[HSE06] HgMg3Se4 [P-43m, No. 215]: computed band gap = 2.33 eV
[r²SCAN+rVV10] In8As7PS32 [P-4], (120) surface: surface energy = 0.43 J/m2
[r2SCAN] Ga3Rh8Y3 [Pm-3m, No. 221]: bulk modulus = 130 GPa
[r2SCAN] SnCoMn2 [Imm2, No. 44], (112) slab: surface energy = 1.03 J/m2
[r2SCAN] CuNi5B6 [Amm2, No. 38], (031) slab, spin polarization neglected: surface energy = 1.72 J/m2
[r2SCAN] ZnPt2Ti [Pmmn, No. 59], (001) slab (remark: on (001), next to Ti): barrier to splitting gaseous H2 in r2SCAN = 0.07 eV, barrier to splitting adsorbed H2 in r2SCAN = 0.34 eV, transition-state energy for splitting H2 in r2SCAN = 0.07 eV
[HSE06+D3] Ga2SeS [R3m, No. 160]: computed least direct gap = 2.16 eV, computed band gap with spin-orbit coupling = 1.98 eV, density = 4.66 g/cm³, energy above competing phases = 11 meV/atom
[HSE06] Sr4Bi2Se [I-42d]: computed band gap = 1.24 eV